{"formula": "hexagonal La2O3", "case": "Zr substitutional on La (ZrLa), charge 0, spin 1/2, about Cs symmetry, nucleus: Zr with 5 O at 2.06 to 2.17 Å, part of the defect and with the most spin", "xc": "PBEsol on HSE06 geometries", "remark": "not checked against measurements; this charge is never the stable one", "⁹¹Zr nuclear quadrupole coupling constant (NQCC) [MHz]": -65.3}
{"formula": "monoclinic ZrO2", "case": "complex formed by a Hf substitutional on Zr and a Cl substitutional on O (HfZr–ClO), charge 0, spin 1/2, on the O site with 3 Zr at a mean 2.09 Å, about C1 symmetry, nucleus: Zr with 7 O at 2.06 to 2.30 Å, 3.3 Å from the atom with the most spin", "xc": "HSE06", "remark": "not checked against measurements", "⁹¹Zr nuclear quadrupole coupling constant (NQCC) [MHz]": -20.8, "asymmetry parameter η": 0.32}
{"formula": "rocksalt MgO", "case": "Zr substitutional on Mg (ZrMg), charge +1, spin 1/2, about D4h symmetry, nucleus: Zr with 6 O at 2.10 to 2.18 Å, part of the defect and with the most spin", "xc": "PBEsol on HSE06 geometries", "remark": "not checked against measurements", "⁹¹Zr nuclear quadrupole coupling constant (NQCC) [MHz]": -15.9}
{"formula": "HfZrO4", "sg": "Pc", "case": "W on Hf's site next to a vacancy of Zr, polar orthorhombic phase, Hf and Zr in alternate (001) planes, charge -1, spin 1/2, about C1 symmetry, nucleus: Zr with 7 O at 2.04 to 2.31 Å, 3.22 Å from the atom with the most spin", "xc": "DD-PBE0 on HSE06 geometries", "remark": "this charge is never the stable one; the sign means little, as η is near 1", "⁹¹Zr nuclear quadrupole coupling constant (NQCC) [MHz]": 15.9}
{"formula": "wurtzite AlN", "sg": "P63mc", "case": "complex formed by a Zr substitutional on Al and a S substitutional on N (ZrAl–SN), charge +1, spin 1/2, about Cs symmetry, nucleus: Zr with 4 N at 2.04 to 2.42 Å and 1 S at 2.44 Å, part of the defect and with the most spin", "xc": "DD-PBE0 on HSE06 geometries", "remark": "not checked against measurements", "⁹¹Zr nuclear quadrupole coupling constant (NQCC) [MHz]": -24.2}
{"formula": "ZrSiO4", "sg": "I41/amd", "case": "F on O's site next to a vacancy of O, charge -2, spin 1/2, about Cs symmetry, nucleus: Zr with 7 O at 2.23 to 2.79 Å and 1 Si at 2.52 Å, with the most spin", "xc": "HSE06", "remark": "not checked against measurements", "⁹¹Zr nuclear quadrupole coupling constant (NQCC) [MHz]": 14.4, "asymmetry parameter η": 0.61}
{"formula": "monoclinic Ga2O3", "case": "complex formed by a Zr substitutional on Ga and a Li substitutional on Ga (ZrGa–LiGa), charge +1, spin 1, on the Ga site with 4 O at a mean 1.84 Å and the Ga site with 6 O at a mean 2.00 Å, about C1 symmetry, nucleus: Zr with 6 O at 2.03 to 2.17 Å, part of the defect, 4.85 Å from the atom with the most spin", "xc": "PBEsol on HSE06 geometries", "remark": "the sign means little, as η is near 1", "⁹¹Zr nuclear quadrupole coupling constant (NQCC) [MHz]": -35.4}
{"formula": "alpha-Al2O3", "sg": "R-3c", "case": "complex formed by a Zr substitutional on Al and a Hf substitutional on Al (ZrAl–HfAl), charge -1, spin 1/2, about C1 symmetry, nucleus: Zr with 6 O at 2.08 to 2.23 Å, part of the defect and with the most spin", "xc": "DD-PBE0 on HSE06 geometries", "remark": "not checked against measurements", "⁹¹Zr nuclear quadrupole coupling constant (NQCC) [MHz]": 30.6}
{"formula": "monoclinic HfO2", "sg": "P21/c", "case": "complex formed by N in an interstitial position and a Zr substitutional on Hf (N_i–Zr_Hf), charge +2, spin 1/2, about C1 symmetry, nucleus: Zr with 7 O at 2.07 to 2.29 Å and 1 N at 2.40 Å, part of the defect, 2.4 Å from the atom with the most spin", "xc": "PBEsol on HSE06 geometries", "⁹¹Zr nuclear quadrupole coupling constant (NQCC) [MHz]": -17.0, "spin density integrated over the atom's Voronoi cell [electrons]": -0.006}
{"formula": "α-quartz SiO2", "sg": "P3221", "case": "complex formed by a Zr substitutional on Si and a C substitutional on Si (ZrSi–CSi), charge +1, spin 1/2, about C1 symmetry, nucleus: Zr with 4 O at 1.90 to 2.07 Å, part of the defect, 2.98 Å from the atom with the most spin", "xc": "r2SCAN on HSE06 geometries", "⁹¹Zr nuclear quadrupole coupling constant (NQCC) [MHz]": 30.8, "spin density integrated over the atom's Voronoi cell [electrons]": -0.002}